DFT (PBEsol) gives BaO6BrCl (space group Cc) (+1.6% (010) biaxial strain) (remark: doubtful) an electron effective mass m* of 1.79 m_e. When BaSnO3 (cubic perovskite, Pm-3m) is measured, the band gap is 2.99 eV (single crystal, 298 K, indirect, melt-grown, undoped, optical absorption). DFT (PBEsol) predicts that cubic BaSnO3 (space group Pm-3m) (+1.5% uniaxial strain along [110], other dimensions held) has a calculated band gap Eg of 0.65 eV. MACE-MPA-0 (machine-learned potential) predicts that InCu3S3 (space group R-3) has a Voigt–Reuss–Hill shear modulus of 23.73 GPa, an isotropic Young's modulus in the Voigt–Reuss–Hill (VRH) scheme of 62.21 GPa, a single-crystal elastic constant C11 of 89.57 GPa, a single-crystal elastic constant C12 of 44.73 GPa, a single-crystal elastic constant C13 of 34.80 GPa and a single-crystal elastic constant C33 of 87.01 GPa. DFT-LDA predicts that Al2InN3 (space group P-3m1) (+2% (0001) biaxial strain) has a harmonic mean of the directional hole effective masses of 0.789 m_e. DFT (PBEsol) gives CoPt (space group Pm-3m) (remark: without LO-TO splitting) a top zone-centre optical mode of 208 cm-1. As measured, H2CdO2 (P-3m1) has a refractive index of 1.802 (at 589 nm, in the basal plane). DFT-LDA gives beta-H2CdO2 an orientationally averaged electronic relative permittivity εr,∞ of 3.707, a direction-averaged n(0) of 1.925, an optical anisotropy Δn (ne − no) of -0.227 and a lowest optical-branch frequency at the BZ center (negative for an imaginary mode) of 252.8 cm-1. LAK predicts that In4Al2N3Sb3 (space group P3m1) (remark: doubtful: it includes the strain energy of another functional's geometry) has an enthalpy of formation of 0.05 eV per atom. PET-OMat-S (machine-learned potential) predicts that GeY2Te4 (space group I-4m2) (remark: without LO-TO splitting) has a top zone-centre optical mode of 164 cm-1. DFT (PBE) gives La2FeAlO6 (space group I4/m) (+3% (110) biaxial strain) (remark: doubtful: the cells may be in different spin or electronic states, so their differences needn't come from the stated change) a max. atomic spin moment ms of 3.972 μ_B, a strain-induced change in total energy of -41.97 meV/atom and an average in-plane stress (tensile positive) of 5.865 GPa. MACE-MPA-0 (machine-learned potential) gives V6PtPd (space group P4/mmm) (-0.5% (001) biaxial strain) a strain-induced change in total energy of 0.314 meV/atom and an average in-plane stress (tensile positive) of -0.723 GPa. WC gives T2-V5B2Si (remark: doubtful: it includes the strain energy of another functional's geometry) an enthalpy of formation of -0.71 eV per atom. DFT (PBEsol) predicts that Mn3PtCo2Sb3 (space group P3m1) has a net magnetic moment μ of 1.12 μ_B/atom. DFT (PBEsol) predicts that SrZrPd2P2 (space group R3m) has a calculated band gap Eg of 0.00 eV. PET-OMAD-S (machine-learned potential) predicts that Tl6NbAsSe8 (space group P-43m) (-2% (001) biaxial strain) has a strain-induced change in total energy of 3.210 meV/atom and an average in-plane stress (tensile positive) of -0.919 GPa. RPBE gives HfTiO4 (space group Pnc2) (-2.4% (001) biaxial strain) a strain-induced change in total energy of 14.23 meV/atom and an average in-plane stress (tensile positive) of -7.775 GPa. DFT (PBEsol) gives GaAl2Sb3 (space group Imm2) a lattice parameter a of 4.355 Å, a b lattice parameter of 13.05 Å, a c-axis length of 6.143 Å, a volumetric mass density of 4.652 g cm⁻³, a mean nearest-neighbour (NN) spacing of 2.656 Å and a shortest bond length from Al to its first coordination sphere of 2.668 Å. DFT (PBEsol) gives Pt2NiGe2 (space group Amm2) (at a pressure of 7.5 GPa) an average volume per atom of 14.6 Å3/atom. DFT (PBEsol) predicts that TaRu2Al (space group P4/mmm) (strained +3.6% in shear between [100] and [001]) has a DOS within ~0.2 eV of EF of 0.245 states/eV per atom and a ⟨vF⟩ of 4.455 10⁵ m/s. r2SCAN meta-GGA predicts that hcp Pd (strained +4.5% in shear between [1-100] and [0001]) has a DOS within ~0.2 eV of EF of 2.193 states/eV per atom, a ⟨vF⟩ of 2.368 10⁵ m/s, a strain-induced change in total energy of 2.717 meV/atom and a shearing stress of 1.196 GPa. When Cu2O (Pn-3m) is measured, the band gap is 2.17 eV. DFT-LDA predicts that Cu2O (space group Pn-3m) has a calculated band gap Eg of 0.60 eV. DFT-LDA predicts that TiNi2In (space group Fm-3m) (+0.75% (001) biaxial strain) has an average volume per atom of 13.5 Å3/atom. PBE+U predicts that RbCu2CoO3 (space group Pnma) has an average volume per atom of 19.5 Å3/atom. PET-OMat-S (machine-learned potential) predicts that KCuMoN2 (space group P-4m2) (remark: without LO-TO splitting) has a top zone-centre optical mode of 465 cm-1. DFT (PBE) predicts that rocksalt AgCl (space group Fm-3m) (+1.6% (111) biaxial strain) has a strain-induced change in total energy of 0.992 meV/atom and an average in-plane stress (tensile positive) of 0.495 GPa.